Computed values

Crystal  Space group  System  Functional  Result  experiment
wurtzite MgSe  -  uniaxial [11-20] strain of +1.5%, laterally clamped  mTASK  calculated band gap 5.72 eV  unstrained MgSe (zinc blende, F-43m): band gap = 4.05 eV (300 K)
Br2 Ca1 Cl1 Pb2 Sb1  P4/mmm  -  r2SCAN meta-GGA  volume 34.2 Å³/atom  -
Cs1 F6 Hg1 Na1  P312  -  r2SCAN+SOC  formation energy -1.91 eV/atom  -
In3Al2AsSb4  R3m  -  r2SCAN+D4  calculated band gap 0.00 eV  -
Pt1 Ru7  Fmm2  -  MACE-MPA-0 (machine-learned potential)  volume 14.0 Å³/atom  -
Ba2Se3  Cmc21  -  MS1  volume 33.9 Å³/atom  -
Ag2 As1 Bi1 O6  C2  -  DFT (PBEsol)  bulk modulus 95 GPa  -
C4 Mo1 Ti3  R-3m  -  HSE06 hybrid DFT  calculated band gap 0.00 eV  -